Simulation summary

compound, symmetry, case, theory, remark, result
ferroelectric orthorhombic hafnium oxide, -, "substitutional C impurity at the O site next to a substitutional Sr impurity at the Hf site (C_O–Sr_Hf), charge -2, at a 4-fold site of O, C1 symmetry, local vibrational mode: the only one, an asymmetric Hf-C-Hf stretch", r2SCAN, -, KE(defect C)/KE(mode) 0.88
WO3 in the amorphous state, -, "one Ar atom, bottleneck geometry for a single cell: centre to nearest atom of the empty glass 2.71 Å, shortest guest–glass separation Ar···O 2.97 Å", r2SCAN on r2SCAN+rVV10 geometries, "not checked against measurements; a learned potential made the glass; its cells are open ones, with large voids; a lower path may be missing; the top is approximate, as no saddle converged", "E_a for permeation (highest transition state on the easiest route through the glass vs. the free gas) 0.04 eV; E_TS − E_min for diffusion (TS: highest point of the easiest path through the glass, min: lowest-energy site) 0.14 eV"
"loss of one H atom from adsorbed CH3CH(CH3)OH to the Ru(0001) surface, leaving CH3CH(CH3)O* and H*, at a CH2CHCH2 precoverage of 2.9 per nm²", -, A = 1.02 nm², rev-vdW-DF2, this method missed its lab check on clean surfaces' barriers; it binds differently on the clean surface, "transition-state energy relative to that on the clean surface, both referenced to the gas phase 0.00 eV"
"bare θ-TaN(0001), ending in Ta", -, "ordered monolayer of the phosphonic acid C8H19O3P (R-PO(OH)2 → RPO3H* + ½ H2, R = octyl), 3.36 molecules per nm², 1 per cell", r2SCAN+rVV10 on rev-vdW-DF2 geometries, "not checked against measurements; the uncoated surface has a lower, rebuilt form; a packing that reacted further is lower, so the layer may not last", energy change per molecule on reaction of the gas with the uncoated surface (negative if energy is released) -3.64 eV
clean Ir(111) single-crystal surface, -, "ordered monolayer of the carboxylic acid C7HF5O2 (R-COOH → RCOO* + ½ H2, R = pentafluorophenyl), 3.14 molecules per square nanometre, with 2 in the computational cell", r2SCAN+rVV10 on rev-vdW-DF2 geometries, this kind of calculation missed its lab check; such changes were mostly too negative, WF shift vs. uncoated substrate -0.38 eV
InGaZnO4 in the amorphous state, -, "O atom (bonded to 1 In, 2 Ga and 1 Zn; 3.33 Å from the defect) at an O vacancy with one H 4.2 Å away (charge -1; as H on metal; the missing O was bonded to 2 In, 1 Ga and 1 Zn; the metals nearest to the vacant site are In at 1.6 Å, In at 2.0 Å, Zn at 2.2 Å, Ga at 3.3 Å and Ga at 3.4 Å)", r2SCAN, "not checked against measurements; a learned potential made the glass; metals trap two of the electrons, and in HSE06 such forms are almost never as stable as charge +1; without the cell's charged background, about 0.2 eV higher per unit of positive charge; with the core hole its sign may differ", "initial-state O 1s core-level binding energy shift relative to the O average in the defect-free film 0.10 eV; initial-state contribution to the O 1s binding energy shift, referenced to the same atom with no defect present -0.30 eV"
Ru2Al3, I4/mmm, Fe on Ru's site, r2SCAN, -, net Bader charge of iron -0.76 e; μ(Fe) 2.30 μ_B; relaxation volume ΔV_rel 0.2 Å^3; minimum Fe-Al distance 2.61 Å; minimum Fe-Ru distance 2.68 Å
pristine β-Si3N4(10-10), -, "surface N atom (bonded to 3 Si; 2.0 Å below the adsorbate-free surface's top heavy atom) beside reacted BCl3 (split into BCl2 (on N) and Cl (on Si)), surface coverage 0.76 nm⁻²", r2SCAN on r2SCAN+rVV10 geometries, other products may be lower, "N Bader charge (ground state) -2.31 e; Bader atomic charge q(N) in the core-hole final state, hole charge counted -1.74 e"